Formula  Symmetry  Case  Theory  Remark  Result
formation of HCO* and H* from HCHO* on the Mo(110) slab with EtCp preadsorbed at a surface density of 2.3 nm⁻²  -  slab cell with a surface area of 1.75 nm²  harmonic transition-state theory on RPBE//rev-vdW-DF2  any barrier to entering the layer is left out  log10 of the reactive sticking coefficient at 300 °C, neglecting site blocking by the layer 0.0
zinc-blende indium monophosphide  F-43m  P–Cd complex (P$_{In}$–Cd$_{In}$), ground-state structure at each charge state q  r2SCAN  -  defect relaxation volume in charge state +1 at E$_F$ = E$_{VBM}$ -15.7 Å³; Ω$_{rel}$ for q = +1 with E$_F$ at the conduction-band minimum -2.0 Å³; lowest (most negative or least positive) strain derivative of the formation energy among defect orientations, (001) biaxial tension, charge state +1, Fermi level at the valence band maximum 51 meV/%; biaxial strain coefficient of the defect formation energy ((001) plane, tensile positive), highest value over all orientations, charge state +1, Fermi energy at the valence-band edge 65 meV/%; lowest slope of formation energy vs. tensile strain among defect orientations, uniaxial stress along [110], charge +1, Fermi level at the valence band maximum 23 meV/%; upper limit over orientations of the formation energy vs. tensile strain slope, uniaxial stress along [110], charge +1, Fermi energy at the valence band edge 32 meV/%
step in which adsorbed CHCHCHCHCO and adsorbed O react to give adsorbed CCHCHCHCO and adsorbed OH on Pt(111)  -  -  optB88-vdW//rev-vdW-DF2  not checked against measurements  reaction energy at infinite separation of the adsorbed species 0.01 eV
Si$_3$H$_8$ adsorbate on the Si termination of TaSi$_2$(10-12) with an existing CH$_3$ adlayer (7.9 CH$_3$ nm⁻²)  -  slab cell with a surface area of 1.53 nm²  optB88-vdW//rev-vdW-DF2  the same calculation in rev-vdW-DF2 missed its lab check on clean surfaces; the surface itself rearranges; the layer rearranges into a lower form than its reference; an adsorbed state may be short-lived; it may split as it lands; the layer has a lower arrangement that the search missed  adsorbate binding energy (negative = attractive) -0.55 eV